Calculated properties

- θ-TaN(0001), with a full layer of NH in the places of the next N, Ta atom (in Cl3H2NTa; bonded to N and 3 Cl, and to N of the surface) of the adsorbed product of the step N-TaCl4* + NH2 → N-TaCl3(NH2)* + Cl (earlier: TaCl5 binds at N-H and loses Cl as HCl), coverage 1.12 per nm²: PBEsol ΔSCF on r²SCAN+rVV10 geometries (remark: its lab check passed, but had no case like this; an idealized termination; the slab is probably too thin, so it may be 0.4 eV off; its calibration, in a metal, may not carry over; the product may have lower forms; less sure for a transition metal in a compound) Ta 4f7/2 BE (vs. EF, one-point calibration to experiment) 24.30 eV
- clean Ta(110) surface, surface Ta atom (bonded to H and 10 Ta, and to C of the adsorbate; level with the adsorbate-free surface's top heavy atom; one of 2 alike) beside the adsorbed product of the step GaMe3 → GaMe2* + Me*, surface coverage 0.81 nm⁻²: RPBE ΔSCF on r²SCAN+rVV10 geometries (remark: its lab check passed, but had no case like this; the product may have lower forms) Ta 4f7/2 BE (vs. EF, one-point calibration to experiment) 21.88 eV, Ta 4f7/2 core-level shift with respect to the substrate line 0.31 eV